First-principles data

Compound, System, Theory, Remark, Q_Bader of Rh (ground state) [e], "Bader atomic charge q(Rh) in the core-hole final state, hole charge counted [e]"
clean Rh(111) surface, "surface Rh atom (bonded to 2 H and 9 Rh; 0.1 Å above the adsorbate-free surface's top heavy atom) beside the adsorbed product of the step SiH3* → SiH2* + H* (earlier: SiH4 dissociates at its bond to H), coverage 1.01 × 10¹⁴ cm⁻²", r2SCAN on r2SCAN+rVV10 geometries, "two H had left the Si atom beforehand, which the equation doesn't show; the product may have lower forms", 0.04, -0.09